{"compound": "trigonal dilithium hexafluorozirconate", "method": "BLYP", "E_form [eV per atom]": -3.57}
{"compound": "hexagonal Rh₃Th₇", "space_group": "P6₃mc", "method": "B3LYP", "E_form [eV per atom]": -0.80, "experimental value": "formation enthalpy = -757.3 kJ/mol (hexagonal, 298 K)"}
{"compound": "orthorhombic BaV₂O₆·H₂O", "space_group": "P2₁2₁2₁", "method": "r²SCANh", "E_form [eV per atom]": -2.41}
{"compound": "farringtonite magnesium orthophosphate", "method": "rVV10", "E_form [eV per atom]": -2.74, "experimental value": "formation enthalpy = -3780.7 kJ/mol (298 K)"}